Within PBEsol+SOC, a Ta-on-Np substitution (TaNp) in NpSi$_2$ [C2/c] (on 1 of 8 sublattice sites) is found to have a DOS within ~0.4 eV of E$_F$ of 1.422 states/eV per atom, a M$_{tot}$ per cell of 3.093 μ_B, a maximum spin magnetic moment on a single atom of 2.908 μ_B and a maximum absolute site-resolved orbital moment m$_{orb}$ of 2.628 μ_B.
Within GGA-PBEsol, a Zn-on-Hg substitution (ZnHg) in Cu$_2$HgSnS$_2$Te$_2$ [Fmm2] (on 1 of 4 sublattice sites) is found to have a DOS within ~0.4 eV of E$_F$ of 0.187 states/eV per atom.
Al substituting for Cu in PtCu3 [Pm-3m] (1 in 24) was studied in r²SCAN, where its DOS within ~0.4 eV of E$_F$ equals 0.331 states/eV per atom.
Within r²SCAN, a neutral Li interstitial defect ($\mathrm{Li_{i}}$) in YUO$_4$ [I4$_1$/amd] (supercell size: 24 atoms) (remark: doubtful) is found to have a DOS within ~0.4 eV of E$_F$ of 0.284 states/eV per atom and a spin polarization P close to the Fermi level of 99.57 %.